Calculated properties

[r²SCAN+D4] triclinic As2OS3Sb2Se2 (P-1): D_calc = 4.48 g/cc, formation energy ΔEcp relative to the most competing phases = 39 meV/atom
[r²SCAN] rhombohedral GeTeTh2 (R-3m): enthalpy of formation = -1.18 eV/atom